formula, symmetry, method, other spins edge below the valence band top [eV], other spins edge above the conduction band bottom [eV]
NiCrO4, C2/m, r²SCAN+U, 0.23, 0.02
SnMn3Li2O8, Cmc21, r²SCAN+U, 0.05, 0.17
Mn3F8·12H2O, P-1, r²SCAN+U+rVV10, 2.09, 1.97
IrCeH6, R-3m, r2SCAN, 1.48, 0.64
PtNiF6, R-3, r²SCAN+U, 0.06, 0.01
KCoRhCl6, C2, r²SCAN+U+rVV10, 0.04, 0.01
Na2Pb3PaSe6, C2/m, r²SCAN+rVV10, 1.02, 0.20
C14H28CuN2O12S2, P-1, r²SCAN+rVV10, 0.01, 2.59
KGd(SO4)2·H2O, P21/c, r2SCAN, 0.01, 1.46
Zr2ZnF11, C2/c, r2SCAN, 0.01, 5.22
EuBaNaSi3O9, P212121, r2SCAN, 0.58, 3.78
K4(O2)6Cl, Im-3, r2SCAN, 0.01, 0.09
VRb6Cl8, Fm-3m, r²SCAN+U+rVV10, 2.40, 0.09
K3Ce2PuSe6, C2/m, r²SCAN+rVV10, 1.61, 0.79
PuNaRb2Br5, Cmc21, r²SCAN+U, 3.90, 0.34
GdTl2NaF6, I4/m, r2SCAN, 0.01, 0.04